Computed values

r2SCAN predicts that an In atom (with a share of the trapped electrons; neighbours O at 2.19, 2.22, 2.25 and 2.42 Å; nearest metal In at 2.93 Å; 1.65 Å from the defect) at an O vacancy (charge 0; the missing O was bonded to 2 In and 1 Zn; nearest metals In at 1.6 Å, In at 1.7 Å, Zn at 2.2 Å, Ga at 3.2 Å and Zn at 3.3 Å) in amorphous InGaZnO4 of low density (5.24 g/cm³) (remark: not checked against measurements; a learned potential made the glass; with the core hole its sign may differ) has an initial-state contribution to the In 1s binding energy shift from the average over In atoms in the defect-free film of 0.68 eV and an initial-state In 1s core-level binding energy shift relative to the same atom in the defect-free structure of 0.53 eV.